Task: estimate the DFT (r2SCAN) result for V3Mn2Al2 (R-3m).
Answer: number of electrons in occupied 3d states per V atom 4.0, barycentre of the filled part of the V 3d band referenced to the Fermi energy -1.47 eV, number of electrons in occupied 3d states per Mn atom 5.8, barycentre of the filled part of the Mn 3d band referenced to the Fermi energy -2.40 eV, number of electrons in occupied 3p states per Al atom 2.6 and barycentre of the filled part of the Al 3p band referenced to the Fermi energy -3.05 eV

Task: estimate the DFT (r2SCAN) result for LaNiRhGaP (P4/nmm, tetragonal).
Answer: number of electrons in occupied 5d states per La atom 2.3, barycentre of the filled part of the La 5d band referenced to the Fermi energy -2.87 eV, number of electrons in occupied 4f states per La atom 0.2, barycentre of the filled part of the La 4f band referenced to the Fermi energy -2.08 eV, number of electrons in occupied 3d states per Ni atom 8.8 and barycentre of the filled part of the Ni 3d band referenced to the Fermi energy -2.01 eV

Q: What does DFT (r2SCAN) give for SrPdAl3 (Pnma, orthorhombic)?
A: The number of electrons in occupied 4d states per Pd atom is 9.3, the barycentre of the filled part of the Pd 4d band referenced to the Fermi energy is -4.19 eV, the number of electrons in occupied 3p states per Al atom is 2.3 and the barycentre of the filled part of the Al 3p band referenced to the Fermi energy is -2.82 eV.

Q: What does DFT (r2SCAN) give for TiCr (P63/mmc, hexagonal)?
A: The number of electrons in occupied 3d states per Ti atom is 2.9, the barycentre of the filled part of the Ti 3d band referenced to the Fermi energy is -1.21 eV, the number of electrons in occupied 3d states per Cr atom is 5.1 and the barycentre of the filled part of the Cr 3d band referenced to the Fermi energy is -1.82 eV.

Q: What does DFT (r2SCAN) give for Pd3Pt4In2 (C2/m, monoclinic)?
A: The number of electrons in occupied 4d states per Pd atom is 9.3, the barycentre of the filled part of the Pd 4d band referenced to the Fermi energy is -2.69 eV, the number of electrons in occupied 5d states per Pt atom is 9.0, the barycentre of the filled part of the Pt 5d band referenced to the Fermi energy is -2.99 eV, the number of electrons in occupied 5s states per In atom is 1.1 and the barycentre of the filled part of the In 5s band referenced to the Fermi energy is -6.77 eV.

Q: What does DFT (r2SCAN) give for Co5Ge3 (C2/c, monoclinic)?
A: The number of electrons in occupied 3d states per Co atom is 7.9, the barycentre of the filled part of the Co 3d band referenced to the Fermi energy is -2.24 eV, the number of electrons in occupied 4s states per Ge atom is 1.5, the barycentre of the filled part of the Ge 4s band referenced to the Fermi energy is -9.65 eV, the number of electrons in occupied 4p states per Ge atom is 3.0 and the barycentre of the filled part of the Ge 4p band referenced to the Fermi energy is -4.39 eV.

Task: estimate the r2SCAN+rVV10 result for Al2RhC4O4Cl7 (P-1, triclinic).
Answer: number of electrons in occupied 2p states per O atom 4.3, barycentre of the filled part of the O 2p band referenced to the valence band edge Ev -6.67 eV, number of electrons in occupied 3p states per Cl atom 5.5 and barycentre of the filled part of the Cl 3p band referenced to the valence band edge Ev -2.18 eV

Q: What does DFT (r2SCAN) give for Sc2Pd2Au (C2/c, monoclinic)?
A: The number of electrons in occupied 3d states per Sc atom is 1.8, the barycentre of the filled part of the Sc 3d band referenced to the Fermi energy is -2.48 eV, the number of electrons in occupied 4d states per Pd atom is 9.3, the barycentre of the filled part of the Pd 4d band referenced to the Fermi energy is -3.37 eV, the number of electrons in occupied 5d states per Au atom is 9.6 and the barycentre of the filled part of the Au 5d band referenced to the Fermi energy is -5.38 eV.

Task: estimate the DFT (r2SCAN) result for IrTeSe2 (P1, triclinic).
Answer: number of electrons in occupied 5d states per Ir atom 7.8, barycentre of the filled part of the Ir 5d band referenced to the Fermi energy -3.22 eV, number of electrons in occupied 5s states per Te atom 1.9, barycentre of the filled part of the Te 5s band referenced to the Fermi energy -11.92 eV, number of electrons in occupied 5p states per Te atom 3.9 and barycentre of the filled part of the Te 5p band referenced to the Fermi energy -3.92 eV

Task: estimate the DFT (r2SCAN) result for Na3LiP2O7 (C2221, orthorhombic).
Answer: number of electrons in occupied 3p states per P atom 1.1, barycentre of the filled part of the P 3p band referenced to the valence band edge Ev -4.72 eV, number of electrons in occupied 2p states per O atom 5.1 and barycentre of the filled part of the O 2p band referenced to the valence band edge Ev -2.37 eV

Task: estimate the r2SCAN+rVV10 result for Tl2CrU2S6 (C2/m, monoclinic).
Answer: number of electrons in occupied 6s states per Tl atom 1.9, barycentre of the filled part of the Tl 6s band referenced to the Fermi energy -5.45 eV, number of electrons in occupied 6p states per Tl atom 0.9, number of electrons in occupied 3d states per Cr atom 4.6, barycentre of the filled part of the Cr 3d band referenced to the Fermi energy -3.14 eV and number of electrons in occupied 6d states per U atom 2.2

Q: What does DFT (r2SCAN) give for La3Mn2C6 (P63/m, hexagonal)?
A: The number of electrons in occupied 2p states per C atom is 3.1 and the barycentre of the filled part of the C 2p band referenced to the Fermi energy is -4.66 eV.

Q: What does r2SCAN+rVV10 give for NH4Li(NH3)4PNH2S3·NH3 (P-1)?
A: The number of electrons in occupied 3p states per P atom is 1.7, the barycentre of the filled part of the P 3p band referenced to the valence band edge Ev is -4.68 eV, the number of electrons in occupied 2p states per N atom is 4.3, the barycentre of the filled part of the N 2p band referenced to the valence band edge Ev is -5.45 eV, the number of electrons in occupied 1s states per H atom is 0.5 and the barycentre of the filled part of the H 1s band referenced to the valence band edge Ev is -7.06 eV.

Task: estimate the DFT (r2SCAN) result for Ti2NbTe (P4/mmm, tetragonal).
Answer: number of electrons in occupied 3d states per Ti atom 2.9, barycentre of the filled part of the Ti 3d band referenced to the Fermi energy -1.52 eV, number of electrons in occupied 4d states per Nb atom 4.5, barycentre of the filled part of the Nb 4d band referenced to the Fermi energy -1.66 eV, number of electrons in occupied 5s states per Te atom 1.6 and barycentre of the filled part of the Te 5s band referenced to the Fermi energy -13.11 eV

Task: estimate the DFT (r2SCAN) result for LaCu2Al2 (I4/mmm).
Answer: number of electrons in occupied 3p states per Al atom 2.4 and barycentre of the filled part of the Al 3p band referenced to the Fermi energy -2.84 eV

Q: What does r2SCAN+rVV10 give for Rb3Bi2ScS6 (C2/m)?
A: The number of electrons in occupied 3p states per S atom is 4.9 and the barycentre of the filled part of the S 3p band referenced to the valence band edge Ev is -1.87 eV.